Simulation summary

crystal, space group, system, theory, remark, energy of substitution [eV]
AlCu2InO4, P-1, "zinc incorporated on the aluminum sublattice, 1 in 4", WC, doubtful: it includes the strain energy of another functional's geometry, 4.13